Calculations on electron-impact dissociative ionization of gaseous Pt(OH)(acac) to Pt(OH)⁺ and neutral acac, with 2 electrons leaving (acac: acetylacetonato) with r2SCAN-D4//ωB97X-D3(BJ) (remark: not checked against measurements) yield a thermochemical threshold energy at 0 K of 12.88 eV.

With optB88-vdW//rev-vdW-DF2, we obtain for CH3CHNH on Pt(111) (remark: the same calculation in rev-vdW-DF2 missed its lab check on binding energies) a harmonic free energy of adsorption at 10 Pa (200 °C) of 0.00 eV, a harmonic free energy of adsorption at 10 Pa (300 °C) of 0.28 eV and a harmonic free energy of adsorption at 10 Pa (400 °C) of 0.57 eV.

Calculations on H interstitial in amorphous In-Ti-O (In:Ti = 5:1) (155-atom model no. 2) with HSE06 (remark: a learned potential made the glass; not checked against measurements; the RPA puts such levels lower in energy) yield a transition level below conduction band (+1/-1, between each charge's most stable site, counting only the hydride at -1) of -1.00 eV and a transition level below conduction band (+1/-1, between each charge's most stable site) of -0.47 eV.

Calculations on W on Ru's site in Ru2Al3 (I4/mmm) (rich limits set by the pure elements or spontaneous vacancies, ignoring other compounds) with RPBE on r2SCAN geometries (remark: not checked against measurements) yield a solution energy (Ru-rich, W from bulk W) of 2.34 eV and a solution energy (Al-rich, W from bulk W) of 0.66 eV.

Calculations on one He atom captured by the Si monovacancy in orthorhombic TiSi (No. 62) (He adjacent to 3 Ti) with r2SCAN yield a Bader charge of He of -0.13 e and a Bader volume of He of 5.6 Å³.

With ωB97X-D3(BJ), we obtain for gas-phase ligand exchange between HfF4 and BCl3 to form HfClF3 and BCl2F a Hf-F distance (reacting bond in the first reactant) of 1.90 Å, a Hf-F Mayer bond order (reacting bond in the first reactant) of 0.98, a Hirshfeld charge on the Hf in the first reactant of 1.07 e, a B-Cl distance (reacting bond in the second reactant) of 1.74 Å, a B-Cl Mayer bond order (reacting bond in the second reactant) of 1.33 and a Hirshfeld charge on the B in the second reactant of 0.16 e.

Calculations on the C self-interstitial adjacent to a substitutional vanadium impurity at the Si site in 4H-SiC (4H polytype, charge +2, spin 1/2, on the quasi-cubic site of Si, about Cs symmetry, nucleus: Si with 4 C at 1.87 to 1.88 Å, 3.27 Å from the atom with the most spin, mean of 2 alike) with PBEsol on HSE06 geometries yield a net spin on the atom (in its Voronoi cell) of 0.011 electrons.

With rev-vdW-DF2, we obtain for the reaction SiH3CH3* → CH3* + SiH3* on Ni/Si-terminated NiSi(111) precovered with 1.9 acac per nm² (1.54 nm² cell, acac: acetylacetonate) (remark: not checked against measurements) a reaction energy (each species adsorbed separately) of -0.90 eV.

Calculations on Mn migration by the vacancy mechanism in ScAl (Pm-3m) (on Al's site, paired with a vacancy of Al) with RPBE on r2SCAN geometries (remark: the same calculation in r2SCAN missed its lab check; the whole cell distorts, so it may depend on the cell's size; an upper bound) yield an activation energy of diffusion at a fixed vacancy concentration of 2.44 eV.

With rev-vdW-DF2, we obtain for the band of the symmetric C-H stretch of CH2 bonded to C and Zn (one mode per cell) at the reacting site after the step ZnEt2 → ZnEt* + Et* on clean Ir(111) surface (slab model with a cell area of 1.0 nm²) (remark: the product may have lower forms) a mean length of the stretching bonds of 1.103 Å.

Calculations on the point defect P_i in cubic ordered Mg0.125Zn0.875Se (No. 216) (atomically ordered alloy) with r2SCAN (remark: the guest may have taken a host atom's site) yield a Bader charge of the P atom (defect charge +3) of 0.38 e.

Calculations on Cd-doped SiGe (F-43m, 6.25% of Si sites substituted, 1.5×10²¹ cm⁻³) (ordered alloy, periodically repeated neutral dopants, lattice constants fixed at the undoped r2SCAN values, no SOC) with HSE06 on r2SCAN geometries (remark: not checked against measurements) yield a Fermi level below the valence band edge (undoped host with as many holes in rigid bands) of 0.672 eV and a density of states at the Fermi level (undoped host with as many holes in rigid bands) of 7.6e+21 per eV per cm³.

With HSE06, we obtain for C on O's site next to Si on Hf's site in monoclinic HfO2 (P21/c) (charge -1, spin 1/2, on the O site with 4 Hf at a mean 2.20 Å, about C1 symmetry, nucleus: Hf with 6 O at 2.02 to 2.31 Å and 1 C at 2.33 Å, 2.33 Å from the atom with the most spin) (remark: this charge is never the stable one; the isotropic part lacks core polarization) an isotropic ¹⁷⁷Hf hyperfine coupling a of 6.78 MHz and an axial ¹⁷⁷Hf hyperfine coupling b (A∥ = a + 2b) of 2.66 MHz.

Calculations on an O atom (bonded to 3 Ga; 2.44 Å from the defect) at an O vacancy with two H 3.5 and 4.1 Å away (charge 0; as two H on metals; the missing O was bonded to 1 In and 2 Ga; the metals nearest to the vacant site are Ga at 2.0 Å, In at 2.0 Å, Ga at 2.3 Å, In at 3.0 Å and In at 3.5 Å) in amorphous In-Ga mixed oxide with a molar In-to-Ga ratio of 1:2 with r2SCAN (remark: not checked against measurements; a learned potential made the glass; with the core hole its sign may differ) yield an initial-state O 1s binding-energy shift (relative to its element's mean in the defect-free film) of -0.32 eV and an initial-state O 1s binding-energy shift (relative to the same atom without the defect) of -0.16 eV.

Calculations on chlorine displaced off-center from the aluminum lattice site in orthorhombic Al6Re (No. 63) (Al 8g site) with r2SCAN yield a relaxation volume (224-site supercell) of 8.1 Å³, a distance from the defect atom to the nearest Al atom of 2.24 Å and a displacement of the Cl defect atom from the center of its site of 0.93 Å.

With ωB97M-V/C-PCM//B3LYP-D4, we obtain for the aqueous cleavage of the Ge-Si bond of GeH2(OH)-SiH3 (a cluster model of SiGe) by acid hydrolysis with H3O⁺ (3 further explicit waters, etchant at 1 mol/L, direct path with no adduct) (remark: this method missed its lab check; the change with temperature is unreliable; probably too high, as the hydronium must stay beside the bond; ωB97M-V's barriers for Ge and SiGe are far above those from measured etch rates) a log10 of the Eyring rate per bond in s⁻¹ (80 °C, 1 mol/L of etchant) of -20.3 and a log10 of the Eyring rate per bond in s⁻¹ (160 °C, 1 mol/L of etchant) of -16.0.

Calculations on a freestanding 1.24-nm-thick (111)-oriented thin film of orthorhombic TiSi2 (No. 70) (a < b < c setting, 20 atomic layers, Si-terminated on both faces with the cut 0.28 Å above the next Si layer, ordered N adlayer of 4.4 atoms/nm² on the top face) with r2SCAN yield a relaxed interlayer spacing (layers 1 and 2 from the top) of 0.614 Å, a relaxed interlayer spacing (layers 2 and 3 from the top) of 1.042 Å and a relaxed interlayer spacing (layers 3 and 4 from the top) of 0.129 Å.

Calculations on nitrogen ingress at the (110) face of niobium (N coverage 1.6 atoms/nm², from the most stable surface site to the most stable subsurface site up to 2.15 Å deep) with BEEF-vdW + harmonic transition-state theory on rescaled rev-vdW-DF2 geometries and vibrations (remark: the same calculation in rev-vdW-DF2 missed its lab check) yield a log10 of the rate constant in s⁻¹ (200 °C) of -0.1, a log10 of the rate constant in s⁻¹ (300 °C) of 2.2 and a log10 of the rate constant in s⁻¹ (400 °C) of 3.8.

Calculations on vacant O site near the boundary between non-crystalline La2O3 and non-crystalline SiO2 (d = 0.3 Å from interface 1 into a-SiO2, first shell 2 La / 1 Si) with TASK (remark: one site in one model; a metastable level in HSE06; not converged with the cell's size; the same calculation in HSE06 missed its lab check) yield a transition level above valence band of amorphous La2O3 (+2/+1) of 2.41 eV.

Calculations on an O atom (neighbours Ga at 1.80 Å (which has 4 O), Zn at 1.93 Å (4 O), In at 2.25 Å (6 O)) in amorphous phase of InGaZnO4 (270 K/ps quench) (defect-free, melt-quenched sample 4, broadened by 1 eV, energy scale aligned to the experimental peak of ZnO) with r2SCAN with a full core hole (remark: not checked against measurements; a learned potential made the glass) yield a peak cross-section of the O K-edge absorption (1st of 3 peaks) of 0.91 Mb, a peak cross-section of the O K-edge absorption (2nd of 3 peaks) of 0.81 Mb and a peak cross-section of the O K-edge absorption (3rd of 3 peaks) of 0.44 Mb.

Calculations on the point defect Te_O in c-In2O3 (charge +1, spin 1/2, about C1 symmetry, nucleus: In with 6 O at 2.12 to 2.25 Å, 4.24 Å from the atom with the most spin) with DD-PBE0 on HSE06 geometries (remark: this charge is never the stable one) yield a quadrupole coupling eQVzz/h of ¹¹⁵In of 152 MHz and a net spin on the atom (in its Voronoi cell) of 0.007 electrons.

With PBE0-D3(BJ) on r2SCAN+rVV10 geometries, we obtain for the reaction Ge-Ge + H2O → Ge-OH + H-Ge of one molecule with one Ge-Ge bond in amorphous-phase GeSe (one bond selected for low TS energy, r = 2.65 Å, CN(attacked Ge) = 2 Se + 2 Ge, CN(leaving Ge) = 2 Se + 2 Ge, angles to the bond at the leaving atom 99°, 108° and 140°) (remark: the same calculation in r2SCAN+rVV10 missed its lab check on reaction energies; a learned potential made the glass) a reaction energy (from the free gas and the empty glass, negative if favourable) of 0.75 eV.

With TASK on r2SCAN geometries, we obtain for S-doped GaP (F-43m, 6.25% of P sites substituted, 1.5×10²¹ cm⁻³) (periodic dopants in charge state q = 0, undoped lattice parameters from r2SCAN, w/o SOC) (remark: the same calculation in HSE06 missed its lab check) a theoretical change in the band gap (undoped host with as many electrons in jellium) of -0.051 eV.

Calculations on gaseous PdMe2(PMe3)⁺ (doublet, rearranged, cation of: dimethyl(trimethylphosphine)palladium) with ωB97X-D3(BJ) yield a Hirshfeld charge on the Pd atom of 0.52 e and a Hirshfeld spin population on the Pd atom of 0.81.

With r2SCAN+rVV10//rev-vdW-DF2, we obtain for the overall reaction HfCl4(g) + (3/2) Si2H6(g) = HfSi(s) + 2 SiCl2(g) + (9/2) H2(g) (remark: this method missed its lab check, putting depositions too far uphill) an electronic reaction energy of 3.89 eV, a reaction free energy with each gas at 1 bar (200 °C) of 1.45 eV, a reaction free energy with each gas at 1 bar (300 °C) of 0.99 eV and a reaction free energy with each gas at 1 bar (400 °C) of 0.53 eV.

With TASK, we obtain for Ga interstitial near the amorphous HfO2/amorphous InGaZn4O7 interface (6.8 Å into the amorphous InGaZn4O7 from interface 1, bonded to 5 O at charge +3) (remark: one site in one model; shallow levels aren't counted; includes a wider rearrangement of the stack; the defect moves or rebonds away from this site) a stable charge across the gap of amorphous InGaZn4O7 of 3 e.

With r2SCAN+rVV10, we obtain for initially bare Si(100), with buckled dimers (p(2×2)), after adsorbing 3.4 S per nm² (1.18 nm² cell) (remark: a rebuilt layer, which a real surface needn't reach; from a provisional projection) a mean S-Si ICOHP (added S bonded to 2 Si) of -5.60 eV and a mean S-Si bond order ICOBI (added S bonded to 2 Si) of 0.88.

With DD-PBE0 on HSE06 geometries, we obtain for V_P–Te_P in zinc blende GaP (charge +1, spin 1/2, about C1 symmetry, nucleus: Ga with 3 P at 2.36 to 2.44 Å and 1 Ga at 2.70 Å, 3.74 Å from the atom with the most spin) (remark: this charge is never the stable one) a net spin on the atom (in its Voronoi cell) of 0.054 electrons.

With r2SCAN, we obtain for an O atom (bonded to 4 In; 3.94 Å from the defect) at an O vacancy holding one H (charge -1; as H on metal; the missing O was bonded to 4 In; nearest metals In at 2.0 Å, In at 2.4 Å, Zn at 2.6 Å, In at 2.8 Å and In at 2.8 Å) in amorphous In-Ga-Zn oxide (In:Ga:Zn = 10:1:1) (remark: not checked against measurements; a learned potential made the glass; it may ionize in a larger cell; metals trap two of the electrons, and in HSE06 such forms are almost never as stable as charge +1; includes a lasting rearrangement of the glass; without the cell's charged background, about 0.2 eV higher per unit of positive charge; with the core hole its sign may differ) an initial-state O 1s binding-energy shift (relative to its element's mean in the defect-free film) of 0.21 eV and an initial-state O 1s binding-energy shift (relative to the same atom without the defect) of 0.13 eV.

With HSE06, we obtain for V_O near the a-Al2O3/bixbyite-In2O3(001) interface (d = 0.0 Å from interface 2 into a-Al2O3, first shell 2 Al / 2 In) (remark: one site in one model) a net spin moment (charge state +1) of 1 μB, a shortest distance across the vacancy, Al-In (charge state +1) of 3.57 Å and a largest Hirshfeld spin of one atom, on In (charge state +1) of 0.41 μB.

With HSE06 on r2SCAN geometries, we obtain for an O atom (bonded to 1 In, 1 Ga and 1 Zn; to 1 In, 2 Ga and 1 Zn without the defect; 2.19 Å from the defect) at an O vacancy holding one H (charge +1; as H on metal; the missing O was bonded to 1 In and 2 Ga; nearest metals Ga at 1.7 Å, Ga at 2.2 Å, In at 2.3 Å, In at 3.0 Å and Zn at 3.4 Å) in In-Ga-Zn oxide (amorphous, 2:1:1 metal atomic ratio) (remark: such values missed their lab check; a learned potential made the glass) a quadrupole coupling C_Q of ¹⁷O of 5.22 MHz.

With optB88-vdW//rev-vdW-DF2, we obtain for adsorbed (CH3)2NNH2 on Me-amd-precovered (3.1 nm⁻²) Ru(0001) (1.59 nm² cell, Me-amd: N,N'-dimethylacetamidinate) (remark: the same calculation in rev-vdW-DF2 missed its lab check on clean surfaces) an adsorption energy (negative if bound) of -0.43 eV.